Simulation summary

1. V2MnRu (Fm-3m): r2SCAN unscreened free-electron (Drude) plasma energy 4.59 eV, energy of the lowest-lying plasmon 10.57 eV, fraction of incident sunlight absorbed by an opaque specimen 38 %, T_lum (film thickness 10 nm) 16 %, interband ε2 averaged over 800–2500 nm 54